First-principles data

Task: estimate the LAK on r2SCAN geometries result for an O atom (bonded to 1 In and 2 Zn; 3.37 Å from the defect) at interstitial H (charge -1; as a hydroxyl; nearest metals Ga at 2.4 Å, Zn at 2.5 Å, Zn at 2.9 Å, Zn at 2.9 Å and Ga at 3.1 Å) in non-crystalline InGaZnO4 formed by cooling at 3 kelvin per picosecond (remark: such values missed their lab check; a learned potential made the glass; metals trap two of the electrons, and in HSE06 such forms are almost never as stable as charge +1; the sign means little, as η is near 1).
Answer: ¹⁷O quadrupole coupling C_Q (eQV_zz/h) 3.66 MHz